Simulation summary

CdIn2Te4 in No. 121, start: r²SCAN by G0W0@r²SCAN => minimum direct gap from r²SCAN-based G₀W₀ 1.58 eV, smallest vertical gap minus band gap by single-shot GW on r2SCAN orbitals 0.00 eV [measured: CdIn2Te4 (I-4): smallest direct gap 1.25 eV (293 K, unpolarized, optical absorption)]
Ca2Pd3Ga in No. 166 by PBEsol => resistivity ρ at 300 K 14.0 μΩ-cm
Rb2NiP2 in No. 63 by r²SCAN+rVV10 => static dielectric constant κ 10.7
LiAgMgI4 in No. 82 by r²SCAN+rVV10 => net spin moment 0.00 μ_B/atom
KNaAl2O4 in No. 82 by r2SCAN => formation energy -2.77 eV atom⁻¹
ZnPtTeO6 in No. 149 by HSE06 => computed band gap 3.28 eV
Cs3BiS4 in No. 161 by r2SCAN => net spin moment 0.00 μ_B/atom
ThAsS in No. 129 by PBEsol => resistivity ρ at 300 K 18.0 μΩ-cm